When Mg segregated at the Σ5 (310)[001] symmetric tilt grain boundary in fcc Rh (one solute atom per 0.91 nm²) is calculated with RPBE (remark: the same calculation in r2SCAN missed its lab check), the segregation energy from a substitutional site in bulk Rh (negative if bound) (most stable site) is -0.50 eV.